amorphous InGaZnO4, O atom (bonded to 1 In, 1 Ga and 2 Zn; 2.91 Å from the defect) at an O vacancy (charge 0; the missing O was bonded to 2 In, 1 Ga and 1 Zn; nearest metals In at 2.0 Å, In at 2.1 Å, Ga at 2.4 Å, Zn at 2.4 Å and In at 3.2 Å) by r2SCAN (remark: such values missed their lab check; a learned potential made the glass; the sign means little, as η is near 1) => ¹⁷O QCC (C_Q) -1.52 MHz, electric field gradient asymmetry parameter 0.94